Q: What does hybrid DFT (HSE06) give for the (100) surface of Ca2SnS4 (Pbam) (10.6 Å film)?
A: The calculated band gap is 1.64 eV.
In the lab, bulk Ca2SnS4 (orthorhombic) shows a band gap of 2.32 eV.

Q: What does hybrid DFT (HSE06) give for a (100) slab of AlHf4P (I422, #97) (6.5-Å-thick slab)?
A: The calculated band gap is 0.00 eV.

Task: estimate the DFT-PBEsol result for NiIn2 (Fm-3m).
Answer: calculated band gap 0.00 eV

Task: estimate the hybrid DFT (HSE06) result for the (010) surface of Co2Pd6Ni (Fmmm) (11.1 Å film).
Answer: calculated band gap 0.00 eV

Task: estimate the DFT (LDA) result for a (010) slab of NiRu4 (Immm, #71) (3.7-Å-thick slab).
Answer: calculated band gap 0.00 eV

Task: estimate the hybrid DFT (HSE06) result for a (010) slab of SnPdZr (Pnma, #62) (9.0-Å-thick slab).
Answer: calculated band gap 0.00 eV

Q: What does HSE12s give for a (11-20) slab of RhKF6 (R-3, #148) (3.7-Å-thick slab)?
A: The calculated band gap is 2.57 eV.

Task: estimate the hybrid DFT (HSE06) result for a (10-10) slab of beta-strontium cyanamide (3.4-Å-thick slab).
Answer: calculated band gap 2.21 eV

Q: What does hybrid DFT (HSE06) give for a (110) slab of WV3 (Fm-3m, #225) (4.3-Å-thick slab)?
A: The calculated band gap is 0.00 eV.

Task: estimate the GW (G0W0@r2SCAN) result for the (11-20) surface of MgPbSnSe3 (P3m1) (4.1 Å film).
Answer: calculated band gap 3.54 eV

Q: What does SOGGA give for InAlGa2Cu4Co4Ti4 (I-42m, #121)?
A: The calculated band gap is 0.00 eV.

Q: What does DFT-PBEsol give for a (010) slab of IrSiTe (P2_1/c, #14) (6.3-Å-thick slab)?
A: The calculated band gap is 0.19 eV.